Computed values

r²SCAN ΔSCF on r²SCAN+rVV10 geometries gives a surface As atom (bonded to 3 In, and to Mo of the adsorbate; 0.4 Å below the adsorbate-free surface's top heavy atom) beside the adsorbed product of the step MoO2Cl2 → MoO2Cl* + Cl* on pristine InAs(110) (0.64 nm⁻² coverage) (remark: its lab check passed, but had no case like this; the product may have lower forms) an arsenic 3d5/2 core-electron binding energy shift (ΔCEBE) from the same level in the substrate of 0.56 eV, an As 3d5/2 BE shift from the substrate line (initial-state part only) of 0.39 eV and a final-state (screening) contribution to the As 3d5/2 binding energy shift from the substrate line of 0.17 eV.